compound & space group & system & method & remark & result \\
\hline
triclinic V4Mg4SiP15O48 & P1, triclinic & - & r2SCAN+U & - & volume 12.0 Å³ per atom \\
Ba2CdMnO4 & P3121 & (0001) surface & r2SCAN+U & - & surface energy 0.71 J/m² \\
tetragonal CoSrSi & P4/nmm, tetragonal & - & r²SCAN & - & volume 22.9 Å³ per atom \\
tetragonal In7ZnPd6Rh2(110) surface & P4/mmm, tetragonal & - & r²SCAN & on (110), nearest to Rh & barrier to splitting gaseous H2 in r2SCAN 0.05 eV \\
monoclinic SnNaSi3P4 & C2/m, monoclinic & - & r2SCAN+rVV10 & - & volume 22.4 Å³ per atom \\
triclinic Hf12NiBe11HgCs2Te12 & P1, triclinic & - & r2SCAN+rVV10 & - & net magnetic moment 0.00 μB per atom \\
AcAsS & Pnma & (001) surface & r²SCAN & - & ionization potential 4.94 eV \\
monoclinic Au2SiO3 & C2/c, monoclinic & - & r²SCAN & - & volume 15.9 Å³ per atom \\
trigonal TiHf3RbN5 & P3m1, trigonal & - & r²SCAN & - & shear modulus 94 GPa; Young's modulus 237 GPa \\
Ta2WZn2 & I4/mmm & - & r²SCAN & - & density 13.85 g/cm³; energy above competing phases 252 meV/atom; cohesive energy 5.26 eV/atom; states at Fermi level 0.58 per eV per atom \\
monoclinic Ta2ZrO7 & C2/c, monoclinic & - & derived from the study of a defect (r2SCAN, against HSE06's band edges), and from the study of self-trapping (r2SCAN, with the carrier's self-interaction removed) & - & cost of replacing a hole by a proton -1.97 eV \\
CuHfTe2 & P3m1 & - & r²SCAN & - & volume 25.3 Å³ per atom \\
orthorhombic BeBaO2 & Cmcm, orthorhombic & - & r²SCAN & - & formation energy -2.85 eV per atom \\
D022 Al3Hf & - & - & r²SCAN & - & formation energy -0.42 eV per atom \\
tetragonal Ni2LaGeSb & P4/nmm, tetragonal & - & r²SCAN & - & formation energy -0.76 eV per atom \\
monoclinic Li2GeO3 & C2/c, monoclinic & compare: mixture & LDA against the same mixture & - & energy in LDA above the mixture of its competing phases -69 meV per atom \\
corundum-type Nb2Mg4O9(10-12) surface & - & - & r²SCAN & - & surface energy 1.24 J/m² \\
trigonal Al3YS6 & P-31c, trigonal & - & r²SCAN & - & bulk modulus 15 GPa \\
triclinic Zr12N16H & P1, triclinic & treated as non-magnetic & r²SCAN & - & formation energy -1.63 eV per atom \\
orthorhombic Mo2TiMnMg2Sr2Ba4O18 & Immm, orthorhombic & - & r2SCAN+U & - & volume 12.7 Å³ per atom \\
rhombohedral Hf5Tl2N4 & R-3m, rhombohedral & - & r²SCAN & - & formation energy -1.32 eV per atom \\
Ta12Au6N5 & C2/m & - & r²SCAN & - & bulk modulus 226 GPa \\
HfTiO4 & Pca21 & interstitial H & derived from HSE06, and from the study of a defect (r2SCAN, against HSE06's band edges, with one trapped carrier's self-interaction removed), and from the study of a defect (r2SCAN, against HSE06's band edges) & - & formation energy of H⁺ at hydrogen's donor level 1.79 eV \\
Ti3Cu2ZnGa6 & Cmmm & - & r2SCAN+rVV10 & - & density 7.30 g/cm³; energy above competing phases -9 meV/atom; cohesive energy 4.00 eV/atom; states at Fermi level 0.33 per eV per atom \\